Calculated properties

With DFT (PBEsol), we obtain for orthorhombic Sn2In2Ag (space group Fmm2, no. 42) a lattice constant a of 3.553 Å, a lattice constant b of 5.316 Å, a lattice constant c of 25.41 Å, a density of 7.956 g/cm³, a mean distance to the nearest neighbour of 3.001 Å and a shortest distance from Ag to its first shell of neighbours of 2.861 Å. With AM05, we obtain for tetragonal SnZrSr2O6 (space group P4/mmm, no. 123) (remark: doubtful) a hole mass (harmonic mean over directions) of 1.315 m_e. With DFT (PBE), we obtain for trigonal Al2GaN3 (space group P3m1, no. 156) (+4.5% shear strain between [11-20] and [1-100]) a hole mass (harmonic mean over directions) of 0.566 m_e, an energy relative to the unstrained cell of 9.112 meV/atom and a shear stress of 5.763 GPa. With DFT (PBE), we obtain for CsRbLi4Cl6 (space group C2/m) (-0.5% biaxial strain in the (001) plane) a hole mass (harmonic mean over directions) of 1.253 m_e, an energy relative to the unstrained cell of 0.258 meV/atom and a mean in-plane stress, positive in tension of -0.238 GPa. With DFT (PBE), we obtain for trigonal AlGaIn2O4 (space group P-31m, no. 162) a volume of 13 Å³ per atom. Calculations on Sr2CuCoO6 (space group P4/mmm) with DFT (PBEsol) yield a volume of 11 Å³ per atom. Calculations on GeSi4 (space group R3m) (-1.5% uniaxial strain along [11-20]) with DFT (PBEsol) yield a mean transverse strain of 0.314 %. With DFT (PBE), we obtain for orthorhombic WTiO5 (space group Amm2, no. 38) a longest distance from W to its first shell of neighbours of 2.024 Å. Calculations on orthorhombic VHfSi4 (space group Amm2, no. 38) with DFT (PBE) yield a density of states within about 0.2 eV of the Fermi level of 0.608 states/eV per atom. With DFT (PBE), we obtain for orthorhombic Co6V2P3 (space group Pmmn, no. 59) a lattice constant a of 3.401 Å, a lattice constant b of 12.64 Å and a lattice constant c of 5.685 Å. With DFT (PBE), we obtain for In2Ga5P7 (space group R3m) (-1.5% biaxial strain in the (0001) plane) a strain normal to the (0001) plane of 0.690 %. With DFT (PBE), we obtain for monoclinic HfSi3C2Ge2 (space group Pm, no. 6) a calculated band gap of 0.0 eV. Calculations on Pb3Ti2SnO9 (space group P4mm) with DFT (PBEsol) yield a lattice constant a of 3.943 Å, a lattice constant c of 12.44 Å, a density of 8.419 g/cm³ and a mean distance to the nearest neighbour of 2.049 Å. With DFT (PBE), we obtain for orthorhombic GaInCdO4 (space group Imma, no. 74) (-2.25% biaxial strain in the (100) plane, other dimensions held) a hole mass (harmonic mean over directions) of 1.365 m_e and a mean in-plane stress, positive in tension of -8.340 GPa. Calculations on monoclinic Pt2Ni2GeSi3 (space group Pm, no. 6) (-0.8% uniaxial strain along [010]) with RPBE yield an energy relative to the unstrained cell of 0.275 meV/atom and a uniaxial stress, positive in tension of -0.911 GPa. With DFT (r2SCAN), we obtain for 1T-VSe2 (space group P-3m1, no. 164) (remark: doubtful: it includes the strain energy of another functional's geometry) an energy of formation of -0.8 eV per atom.